First-principles data

rev-vdW-DF2//r2SCAN+rVV10 predicts that the reaction [C5H9O2]* + HfCl4 → Cl* + [C5H9O2]HfCl3 at a full inhibitor layer of pivalic acid (bound by tBuCOOH + NH2* → C5H9O2* + NH3; 3.4 per nm²) on amorphous Si₃N₄ with surface densities of 4.3 NH₂ and 4.3 NH per nm² (1.16 nm² cell) (remark: not checked against measurements; from a constrained structure, not a true saddle; its edge-sharing tetrahedra may be unusually reactive; one patch of a glass that a learned potential made; the slab has a lower form) has a transition-state energy (relative to the separated reactants) of 3.47 eV and an activation barrier (from the adsorbed state) of 3.80 eV.
optB88-vdW//r2SCAN+rVV10 gives the reaction [C4H7O]* + HfCl4 → Cl* + [C4H7O]HfCl3* at a full inhibitor layer of butanal (bound by butanal → C4H7O* + ½ H2; 6.1 per nm²) on bare Co(0001) slab (1.47 nm² cell) (remark: not checked against measurements; a higher saddle may lie on the way; the top may be a constrained point on the way into the layer) a transition-state energy (relative to the separated reactants) of 2.56 eV.
optB88-vdW//r2SCAN+rVV10 gives the reaction Mo(PhEt)2 → C16H19Mo* + H* (by C-H scission, on the surface's metal atoms; Mo(PhEt)2 = bis(ethylbenzene)molybdenum) at a full inhibitor layer of aniline (bound by aniline → C6H6N* + ½ H2; 4.5 per nm²) on bare TiN(100) (1.78 nm² cell) (remark: not checked against measurements; a structure isn't fully relaxed; from a constrained structure, not a true saddle) a transition-state energy (relative to the separated reactants) of 3.51 eV, an activation barrier (from the adsorbed state) of 4.42 eV and a shift of the transition-state energy by the inhibitor (inhibited less uninhibited surface, each at its best site) of 3.62 eV.
optB88-vdW//r2SCAN+rVV10 predicts that the reaction SiH3(NiPr2) → C6H16NSi* + H* (by C-H scission; SiH3(NiPr2) = (diisopropylamino)silane) at a full inhibitor layer of butanethiol (bound by BuSH → C4H9S* + ½ H2; 6.1 per nm²) on bare Cu(111) (1.48 nm² cell) (remark: not checked against measurements; a surface atom is drawn up, over an unknown barrier; from a constrained structure, not a true saddle) has a transition-state energy (relative to the separated reactants) of 4.16 eV, an activation barrier (from the adsorbed state) of 4.71 eV and a shift of the transition-state energy by the inhibitor (inhibited less uninhibited surface, each at its best site) of 3.74 eV.
rev-vdW-DF2//r2SCAN+rVV10 gives the reaction O-H* + MoOF4 → O-MoOF3* + HF at a full inhibitor layer of acetic acid (bound by AcOH + OH* → C2H3O2* + H2O; 3.4 per nm²), less one molecule per cell, on amorphous SiO₂ with 4.1×10¹⁴ OH/cm² (1.45 nm² cell) (remark: not checked against measurements; one patch of a glass that a learned potential made; the slab has a lower form) a transition-state energy (relative to the separated reactants) of 0.19 eV, an activation barrier (from the adsorbed state) of 1.01 eV, a shift of the transition-state energy by the inhibitor (inhibited less uninhibited surface, each at its best site) of 0.62 eV, a reaction energy (from the separated reactants to the adsorbed products) of -0.61 eV and a reaction energy (from the separated reactants to the separated products) of 0.05 eV.
HSE06-D3(BJ)//r2SCAN+rVV10 predicts that the reaction O-[C3H9Si]* + AlMe2(OiPr) → O-AlMe(OiPr)* + [C3H9Si]Me (AlMe2(OiPr) = isopropoxodimethylaluminium) at a full inhibitor layer of (dimethylamino)trimethylsilane (bound by SiMe3(NMe2) + H* → SiC3H9* + C2H7N; 2.7 per nm²) on amorphous Al₂O₃ with 7.2×10¹⁴ OH/cm² (1.11 nm² cell) (remark: not checked against measurements; one patch of a glass that a learned potential made; the slab has a lower form) has a transition-state energy (relative to the separated reactants) of 0.16 eV, an activation barrier (from the adsorbed state) of 1.46 eV, a reaction energy (from the separated reactants to the adsorbed products) of -0.80 eV and a reaction energy (from the separated reactants to the separated products) of -0.47 eV.
rev-vdW-DF2//r2SCAN+rVV10 predicts that the reaction [C6H13S]* + RuO4 → [C6H13S]ORuO3* at a full inhibitor layer of hexanethiol (bound by HexSH → C6H13S* + ½ H2; 5.7 per nm²) on bare Ru(0001) slab (1.57 nm² cell) (remark: not checked against measurements; the top may be a constrained point on the way into the layer) has a transition-state energy (relative to the separated reactants) of 0.03 eV.
optB88-vdW//r2SCAN+rVV10 gives the reaction Ru(EtCp)2 → C14H17Ru* + H* (by C-H scission; Ru(EtCp)2 = bis(ethylcyclopentadienyl)ruthenium) at a full inhibitor layer of (dimethylamino)trimethylsilane (bound by SiMe3(NMe2) → SiC5H14N* + ½ H2; 2.0 per nm²) on bare Mo(110) slab (1.54 nm² cell) (remark: not checked against measurements; the inhibitors move aside, over an unknown barrier) a transition-state energy (relative to the separated reactants) of 0.63 eV, an activation barrier (from the adsorbed state) of 1.57 eV, a shift of the transition-state energy by the inhibitor (inhibited less uninhibited surface, each at its best site) of 3.11 eV and a reaction energy (from the separated reactants to the adsorbed products) of -0.38 eV.
optB88-vdW//r2SCAN+rVV10 predicts that the reaction [C4H12NSi]* + HfCp(NMe2)3 → NMe2* + [C4H12NSi]Hf(C5H5)(NMe2)2* (HfCp(NMe2)3 = (cyclopentadienyl)tris(dimethylamido)hafnium) at a full inhibitor layer of bis(dimethylamino)dimethylsilane (bound by SiMe2(NMe2)2 → SiC4H12N* + C2H6N*; 1.3 per nm²) on bare W(110) slab (1.48 nm² cell) (remark: not checked against measurements; from a constrained structure, not a true saddle) has a transition-state energy (relative to the separated reactants) of 3.22 eV and an activation barrier (from the adsorbed state) of 4.12 eV.
optB88-vdW//r2SCAN+rVV10 predicts that the reaction O-H* + Hf(MeCp)2Me(OMe) → O-Hf(MeCp)2Me* + MeOH (Hf(MeCp)2Me(OMe) = methoxo(methyl)bis(methylcyclopentadienyl)hafnium) at a full inhibitor layer of acetic acid (bound by AcOH + OH* → C2H3O2* + H2O; 6.7 per nm²), less one molecule per cell, on amorphous HfO2 with 6.7 OH per nm² (1.19 nm² cell) (remark: not checked against measurements; a surface atom is drawn up, over an unknown barrier; an unconfirmed saddle; one patch of a glass that a learned potential made) has a transition-state energy (relative to the separated reactants) of 0.40 eV, an activation barrier (from the adsorbed state) of 1.44 eV and a shift of the transition-state energy by the inhibitor (inhibited less uninhibited surface, each at its best site) of 1.16 eV.
r2SCAN+rVV10 predicts that the reaction Si-H + H2 → Si-H + H2 of one molecule with one Si-H bond in a-Si:H supercell of composition H₁₂Si₁₀₈ (hydrogen atomic fraction 10%) (mean over 3 typical bonds) (remark: barely checked against measurements; a learned potential made the glass; some cells of the glass have a lower form; probably about 0.2 eV too low, to judge by coupled cluster on molecules) has a transition-state energy (relative to the free gas and the empty glass) of 2.45 eV.
r2SCAN+rVV10 gives the reaction MoCl5 → MoCl4* + Cl* at a full inhibitor layer of acetylacetone (enol) (bound by Hacac + OH* → C5H7O2* + H2O; 3.0 per nm²), less one molecule per cell, on m-ZrO₂(1̄11) hydroxylated with 4.5 bridging OH nm⁻² (1.33 nm² cell) (remark: not checked against measurements; an unconfirmed saddle; the reference layer relaxed to a lower form) a transition-state energy (relative to the separated reactants) of -1.65 eV and a shift of the transition-state energy by the inhibitor (inhibited less uninhibited surface, each at its best site) of 1.28 eV.